Task: estimate the rSCAN result for the (110) surface of chalcopyrite CuGaSe2 in I-42d (4.0 Å film).
Answer: ionization potential (IP) 5.79 eV

Q: What does DFT (LDA) give for a two-dimensional (2D) nanosheet of monoclinic ordered HfS₁.₅Se₀.₅ in P2₁/m (layer number N = 1)?
A: The ionization potential (IP) is 6.18 eV.

Q: What does LAK give for the (11-20) surface of Hf2CN4 in P-3m1 (8.8 Å film)?
A: The ionization potential (IP) is 5.23 eV.

Task: estimate the r2SCAN+SOC result for the (110) surface of chalcopyrite ZnSnN2 in I-42d (8.4 Å film).
Answer: ionization potential (IP) 5.54 eV

Q: What does mBEEF give for a two-dimensional (2D) nanosheet of orthorhombic YTeBr in Pmmn (layer number N = 1)?
A: The ionization potential (IP) is 5.99 eV.

Q: What does HSE06+D3 give for a two-dimensional (2D) nanosheet of monoclinic Hf₂SnSSe₅ in Cm (layer number N = 1)?
A: The ionization potential (IP) is 6.48 eV.

Q: What does DFT-HSE06 give for monoclinic CsMgTlTe₂(010) in C2/m (d_slab = 4.7 Å)?
A: The ionization potential (IP) is 4.32 eV.

Task: estimate the MS-B86bl result for orthorhombic BaSn₂O₃(100) in Imma (d_slab = 9.2 Å).
Answer: ionization potential (IP) 4.11 eV

Q: What does r2SCAN+rVV10 give for scheelite-type LuVO₄(101) (d_slab = 4.5 Å)?
A: The ionization potential (IP) is 7.45 eV.

Task: estimate the DFT-r2SCAN result for triclinic HgTl₄S₂(100) in P1̄ (d_slab = 11.6 Å).
Answer: ionization potential (IP) 4.55 eV

Q: What does DFT-PBEsol give for rhombohedral InGa₃AsSb₃(112̄0) in R3m (d_slab = 6.5 Å)?
A: The ionization potential (IP) is 4.72 eV.

Task: estimate the rMS-RPBEl result for rhombohedral MgHgZn₂S₄(112̄0) in R3m (d_slab = 9.8 Å).
Answer: ionization potential (IP) 5.63 eV